Computed values

Q: What does TASK give for GaAl4As5 (space group I-4m2, #119)?
A: The hole effective mass mh* harmonically averaged over directions is 0.278 m_0.

Q: What does hybrid DFT (HSE06) give for Ca2AlBiO6 (space group I4/m) (remark: doubtful)?
A: The hole effective mass mh* harmonically averaged over directions is 1.647 m_0.

Q: What does DFT-PBEsol give for RaAuTeF (space group P4/nmm, #129) (remark: doubtful: the gap is so narrow that the bands may be inverted)?
A: The hole effective mass mh* harmonically averaged over directions is 0.275 m_0.

Q: What does GFN1-xTB (tight binding) give for ZnCdTi4O10 (space group Amm2) (remark: doubtful)?
A: The hole effective mass mh* harmonically averaged over directions is 2.253 m_0.